DFT results

* HfNb2MoC4 in C2/m, (010) surface, 4.7 Å film: optB88-vdW work function 4.32 eV
* Al2AuZr, thin (001)-oriented layer, thickness ≈ 13 Å, indices referred to the ordered cell: DFT (PBEsol) work function 4.25 eV
* MgHg2ZnS4 in R3m, Ga substituting for Zn, 1 in 4: HSE06 hybrid DFT (remark: doubtful: it includes the strain energy of another functional's geometry) substitution energy 1.28 eV
* CaNiO3 in I4/mcm, (100) surface, 5.0 Å film: vdW-DF2 net moment 0.00 μB per atom